DFT results

AlAs (F-43m), primary knock-on arsenic atom, bonded to 4 Al, 144-atom cell at 0 K, kicked about 3° off [100], 52° from pointing at a bonded neighbour, on a line that passes 1.9 Å from the Al atom 4.3 Å ahead; r2SCAN molecular dynamics (remark: not checked against measurements; from the kinematics of one head-on collision with a free atom); kinematic threshold energy E_th of incident H ions for any lasting lattice damage: 239 eV; kinematic threshold energy E_th of incident He ions for any lasting lattice damage: 64.9 eV; kinematic threshold energy E_th of incident B ions for any lasting lattice damage: 28.4 eV; kinematic threshold energy E_th of incident F ions for any lasting lattice damage: 19.4 eV; kinematic threshold energy E_th of incident Ar ions for any lasting lattice damage: 13.8 eV; kinematic threshold energy E_th of incident As ions for any lasting lattice damage: 12.5 eV
monoclinic ZrO2 of space group P21/c doped with Sc at a 6.25% cation-site fraction and H at a 3.12% anion-site fraction, stress-free, one quasi-random Zr30Sc2O62H2 cell; LDA (remark: not checked against measurements); ε_∞ (mean): 5.28
α-cristobalite SiO2(101) slab with single (Q3) silanols at a coverage of 4.9 nm⁻², surface O atom (bonded to H and Si, and to Al of the adsorbate; 0.1 Å below the adsorbate-free surface's top heavy atom) beside the adsorbed product of the step O-H* + O-AlCl2* → (O)2AlCl* + HCl (earlier: AlCl3 monomer binds at O-H and loses Cl as HCl), coverage 0.61 per nm²; r2SCAN+rVV10 (remark: the product may have lower forms); O-H bond distance: 0.97 Å; O-Si bond distance: 1.69 Å; oxygen–aluminum bond distance to the adsorbate: 1.93 Å
diffusion of the interstitial N along the coincidence interface of Al3Sc(111) with N-terminated TiN(111), matched at 1:4 surface cells, rotated by 0°, TiN strained by -3.4% and -3.4%; RPBE (remark: the same calculation in r2SCAN missed its lab check; an idealized interface); defect segregation energy, E_seg, from the Al3Sc bulk to the boundary (negative for attraction): -0.17 eV
bare Cu(111), C atom (in C11H10Co2O5; bonded to O and Co, and to Cu of the surface; C-O 1.17 Å, C-Co 1.84 Å, C-surface Cu 2.05 Å; one of 2 alike) of the adsorbed product of the step CCTBA → CO* + C11H10Co2O5* (CCTBA dissociates at its Co-C bond), coverage 1.14 per nm²; r2SCAN+rVV10 (remark: the product may have lower forms); height along the surface normal, measured from the adsorbate-free slab's topmost heavy atom: 2.1 Å
reaction of adsorbed H2O with adsorbed oxygen to form 2 adsorbed OH on Rh(211) carrying 7.5 preadsorbed O atoms per nm², 1.07 nm² cell; RPBE//rev-vdW-DF2 (remark: the layer rearranges into a higher form than its reference, and a lower one may exist); E_a relative to separately adsorbed reactants: 0.31 eV; activation barrier for the back reaction starting from separately adsorbed products: 0.92 eV; TS energy shift, covered minus clean surface, gas-referenced: 1.24 eV
gaseous InCl2(NiPr2), name: dichloro(diisopropylamido)indium; PBE0-D3(BJ)//ωB97X-D3(BJ) (remark: not checked against measurements; the ion is at best metastable); adiabatic ionisation energy: 7.42 eV
Fe monomer at a close-packed step on Ag(100); transition-state theory on PBEsol with r2SCAN+rVV10's prefactor (remark: the same calculation in r2SCAN+rVV10 missed its lab check on barriers; the adatom is metastable, as it's lower once it enters or rearranges the surface); jump rate per path parallel to the step at its foot, 25 °C: 61000 s⁻¹; jump rate per path parallel to the step at its foot, 100 °C: 2.2e+06 s⁻¹; jump rate per path parallel to the step at its foot, 250 °C: 1.3e+08 s⁻¹; jump rate per path parallel to the step at its foot, 400 °C: 1.2e+09 s⁻¹
wurtzite-phase Al0.67Sc0.33N(0001) layer between two molybdenum (110) contacts held at the same potential, 8 cation planes thick, ordered alloy with zigzag chains of the rarer cation, bcc Mo strained to fit the film, single domain, with 1/3 F added for each outermost cation at its top interface, polarized toward the top interface; TASK on r2SCAN+rVV10 geometries (remark: the same calculation in HSE06 missed its lab check); Schottky barrier for electrons Φ_Bn (P away from the contact): 1.34 eV; conduction-band offset from the electrode Fermi level (P toward the interface): 1.74 eV; E_F − E_V at the interface that the polarisation points away from: 2.63 eV; Schottky barrier for holes Φ_Bp (P toward the contact): 2.23 eV
zinc-blende ZnS (F-43m), Na on Zn's site next to a vacancy of Zn, charge -1, atom: Na with 5 S at 2.61 to 2.89 Å and 2 Zn at 2.97 Å, part of the defect; r2SCAN; Na Bader charge q (ground state): 0.85 e
amorphous In-Ga oxide (In:Ga = 3:1), Ga atom (bonded to 5 O at 1.85 to 2.04 Å), defect-free, quenched sample 5; r2SCAN with semicore states (remark: such values missed their lab check; a learned potential made the glass); ⁷¹Ga NMR quadrupolar coupling parameter C_Q: -16.1 MHz
MoSi2 (I4/mmm), beryllium atom occupying a molybdenum lattice site; RPBE on r2SCAN geometries (remark: not checked against measurements; may not be converged with the cell's size); solution energy of Be relative to bulk Be and bulk Mo: 3.74 eV
bixbyite In2O3 (Ia-3), silver atom occupying an indium lattice site, on the In site with 6 O neighbours at a mean 2.18 Å, net spin 0 μB at charge +2 and 1 μB at charge +1; HSE06 (remark: a lower electronic state was found; the host also self-traps holes; such energies were too low in their lab check); vertical hole photoionization energy of the defect in charge state +2: 1.47 eV
amorphous InGaZnO_x (In/Ga/Zn molar ratio 3/2/1), O atom (bonded to 3 In and 1 Ga; 3.17 Å from the defect) at interstitial H (charge -1; as H on metal; nearest metals Zn at 1.6 Å, In at 1.9 Å, In at 2.8 Å, Ga at 3.1 Å and In at 3.4 Å); r2SCAN (remark: not checked against measurements; a learned potential made the glass; usually not the lowest form at this charge; includes a lasting rearrangement of the glass; without the cell's charged background, about 0.2 eV higher per unit of positive charge; with the core hole its sign may differ); O 1s XPS binding energy shift (initial-state approximation) referenced to the mean of all O sites in the defect-free film: 0.36 eV; O 1s binding energy shift without final-state effects, relative to the same atom in the absence of the defect: -0.05 eV
hydroxylated α-Al2O3(0001), with 15.3 bridging OH per nm², F atom (in F4W; bonded to W; one of 4 alike) of the adsorbed product of the step O-H* + O-WF5* → (O)2WF4* + HF (earlier: WF6 binds at O-H and loses F as HF), coverage 0.73 per nm²; PBEsol ΔSCF on r2SCAN+rVV10 geometries (remark: its lab check passed, but had no case like this; the product may have lower forms); F 1s binding energy (referenced to the vacuum level of the adsorbate-free surface, calibrated to one measured line): 688.82 eV
amorphous Si44O66 (SiOₓ, x = 1.5), reaction Si-O + HCl → Si-Cl + H-O of one molecule with one Si-O bond, at one 1.66 Å bond picked for a low transition state, with the attacked Si bonded to 2 O and 2 Si, and the leaving O to 2 Si at an angle of 145° to the bond; PBE0-D3(BJ) on r2SCAN+rVV10 geometries (remark: the glass is a bond-switching model); calculated gamma-point energy gap of the simulation cell before exposure to the molecule: 4.58 eV; calculated Γ-point band gap of the supercell in the pre-reaction complex: 4.62 eV; calculated band gap E_g at Γ for the transition structure: 4.41 eV; calculated cell bandgap at the Γ point after the reaction: 4.68 eV